Computed values

According to PBEsol, karrooite (magnesium dititanate) [Cmcm] (-2% equibiaxial strain in (100)) has an energy relative to the unstrained cell of 7.569 meV/atom and a mean in-plane stress, positive in tension of -5.396 GPa.